Computed values

When the reaction 1/2 [RhCl(PF3)2]2(g) + 1/2 H2O(g) → Rh(s) + 2 PF3(g) + 1/4 O2(g) + HCl(g) is calculated with optB88-vdW//rev-vdW-DF2 (remark: this method missed its lab check, putting depositions too far uphill), the electronic contribution to the reaction energy is 2.32 eV, the free energy change of the reaction at 200 °C, 1 bar of each gas is 0.42 eV, the free energy change of the reaction at 300 °C, 1 bar of each gas is 0.08 eV and the free energy change of the reaction at 400 °C, 1 bar of each gas is -0.26 eV.
We ran RPBE//rev-vdW-DF2 on the reaction Mo((CH3)3CN)2(N(CH3)2)2(g) + 2/3 (CH3)2NNH2(g) → Mo(s) + 8/3 CH3C(CH3)NH(g) + 5/3 HN(CH3)2(g) + CH3NCH2(g) (remark: this method missed its lab check, putting depositions too far uphill) and found that its electronic contribution to the reaction energy is 0.66 eV, its free energy change of the reaction at 200 °C, 1 bar of each gas is -2.52 eV, its free energy change of the reaction at 300 °C, 1 bar of each gas is -3.13 eV and its free energy change of the reaction at 400 °C, 1 bar of each gas is -3.74 eV.
We ran r2SCAN+rVV10//rev-vdW-DF2 on the reaction Ru(Me-amd)2(CO)2(g) + 5 CH3CH2OH(g) → Ru(s) + 5 CH3CHO(g) + 2 CH2CO(g) + 2 N2(g) + 6 CH4(g) (Me-amd: N,N'-dimethylacetamidinate) (remark: this method missed its lab check, putting depositions too far uphill) and found that its electronic contribution to the reaction energy is 2.78 eV, its free energy change of the reaction at 200 °C, 1 bar of each gas is -4.60 eV, its free energy change of the reaction at 300 °C, 1 bar of each gas is -5.90 eV and its free energy change of the reaction at 400 °C, 1 bar of each gas is -7.18 eV.
When TiSi$_{2}$(s) formation via Ti(C$_{6}$H$_{6}$)$_{2}$(g) + 2/3 Si$_{3}$H$_{8}$(g) → TiSi$_{2}$(s) + 2 C$_{6}$H$_{6}$(g) + 8/3 H$_{2}$(g) is calculated with rev-vdW-DF2 (remark: this method missed its lab check, putting depositions too far uphill), the electronic contribution to the reaction energy is -2.07 eV, the free energy change of the reaction at 200 °C, 1 bar of each gas is -3.68 eV, the free energy change of the reaction at 300 °C, 1 bar of each gas is -3.99 eV and the free energy change of the reaction at 400 °C, 1 bar of each gas is -4.30 eV.
We ran RPBE//rev-vdW-DF2 on the reaction Ni(iPr-dad)2(g) + 4 SiH2Cl2(g) → NiSi2(s) + 4 CH3C(CH2)NH2(g) + 2 SiCl2(g) + 2 C2H4(g) + 4 HCl(g) (iPr-dad: 1,4-diisopropyl-1,4-diazabutadiene) (remark: this method missed its lab check, putting depositions too far uphill) and found that its electronic contribution to the reaction energy is 4.51 eV, its free energy change of the reaction at 200 °C, 1 bar of each gas is -1.21 eV, its free energy change of the reaction at 300 °C, 1 bar of each gas is -2.36 eV and its free energy change of the reaction at 400 °C, 1 bar of each gas is -3.51 eV.
When the reaction Ir(EtCp)(chd)(g) + 13 HCOOH(g) → Ir(s) + 26 CO(g) + 43/2 H2(g) (chd: 1,3-cyclohexadiene) is calculated with rev-vdW-DF2 (remark: this method missed its lab check, putting depositions too far uphill), the electronic contribution to the reaction energy is 31.77 eV, the free energy change of the reaction at 200 °C, 1 bar of each gas is 3.86 eV, the free energy change of the reaction at 300 °C, 1 bar of each gas is -0.79 eV and the free energy change of the reaction at 400 °C, 1 bar of each gas is -5.47 eV.